DFT results

Crystal  Symmetry  experiment  Method  Remark  Result
3R-AgNiO2  R-3m  -  a test of r2SCAN+U's magnetic order (no splitting calculated)  -  HSE06 mean altermagnetic band splitting 0.000 eV
P$_8$S$_{19}$  R3  -  r2SCAN+D4  -  cell volume per atom 29.7 Å3/atom
CdPdCl$_6$  P$\bar{3}$1c  -  r2SCAN+rVV10  -  net magnetization 0.00 μB per atom
Mn$_4$NI$_5$  I$\bar{4}$  -  r2SCAN+U+rVV10  -  maximum on-site magnetic moment 3.88 μB; magnetization 0.00 T; lowest energy among non-FM spin configurations, referenced to FM -105.4 meV per magnetic atom
ZrP$_2$O$_7$ (zirconium(IV) pyrophosphate)  Pnnm  ZrP2O7 (cubic, Pa-3): density 3.135 g/cm³  r2SCAN meta-GGA  -  ρ 2.81 g/cm³; cohesion energy 6.07 eV per atom
CsTlO2  R3m  -  r2SCAN meta-GGA  -  ρ 8.32 g/cm³; formation energy ΔE$_{cp}$ relative to the most competing phases 48 meV per atom; cohesion energy 3.14 eV per atom
thortveitite-type indium pyrosilicate  -  -  HSE06 hybrid DFT  -  net magnetization 0.00 μB per atom
BeFeN$_2$  Pna2$_1$  -  HSE06 hybrid DFT  -  calculated band gap E$_g$ 0.00 eV
NaPt$_2$CrO$_6$  P6$_3$/mcm  -  r2SCAN+U  the magnetic order is undecided  net magnetization 0.30 μB per atom
AgInGeS4  I-4  -  r2SCAN+rVV10  -  cell volume per atom 22.9 Å3/atom
LuSc$_2$Hf$_6$  Cmcm  -  r2SCAN meta-GGA  -  cell volume per atom 23.2 Å3/atom
Rb2AgVSe4  Fddd  -  DFT (PBE)  -  ρ 4.09 g/cm³; formation energy ΔE$_{cp}$ relative to the most competing phases -74 meV per atom; cohesion energy 3.37 eV per atom